Computed values

Nb3Au2N (P4132) by r2SCAN meta-GGA → formation energy per atom -0.6 eV atom⁻¹
Mg5Cu4Ag (P4/mmm) by r2SCAN meta-GGA → imaginary part of the interband dielectric function at 0.5 eV 22, imaginary part of the interband dielectric function at 0.75 eV 24, imaginary part of the interband dielectric function at 1 eV 14, imaginary part of the interband dielectric function at 1.25 eV 12, imaginary part of the interband dielectric function at 1.5 eV 15, imaginary part of the interband dielectric function at 2 eV 22
Zn2Ga3Sn (Cmcm) by r2SCAN meta-GGA → Zn 3d contribution to N(EF) in states per eV per Zn atom 0.013, Ga 4s contribution to N(EF) in states per eV per Ga atom 0.11, Ga 4p contribution to N(EF) in states per eV per Ga atom 0.28, Sn 5s contribution to N(EF) in states per eV per Sn atom 0.081, Sn 5p contribution to N(EF) in states per eV per Sn atom 0.44
CmP5 (P21/m) by r²SCAN shifted to the HSE06 gap → long-wavelength index of refraction 3.45, high-frequency dielectric constant 11.9, index of refraction at 589 nm 3.86, Δn(λ → ∞) 0.133, optical birefringence at 589 nm 0.307, direct absorption onset at α = 1 μm⁻¹ 1.27 eV
Mg2Ge (Pnma) by r2SCAN meta-GGA → unscreened free-electron (Drude) plasma energy 2.17 eV, lowest unscreened intraband plasma energy over electric-field directions 1.82 eV, lowest bulk plasmon energy 13.88 eV, opaque-surface solar absorptance α_sol 47 %, T_vis of a 10 nm film 13 %, width of the hyperbolic region 0.00 eV
BaAu10In (Pmmm) by r2SCAN meta-GGA → mean net atomic charge of Ba from Bader analysis 1.43 e, mean net atomic charge of Au from Bader analysis -0.22 e, mean net atomic charge of In from Bader analysis 0.74 e
ordered CaHf0.5Zr0.5Sb2 (P2/m) by r²SCAN+rVV10 → density of states at the Fermi level with spin-orbit coupling 0.19 per eV per atom
cubic Laves phase LaIr2 by r2SCAN meta-GGA → shear modulus G 68.1 GPa, Young's modulus 182 GPa, negative ratio of transverse to axial strain 0.34, ρ 15.2 g/cm³, modulus of hydrostatic compression 187 GPa, universal anisotropy 0.23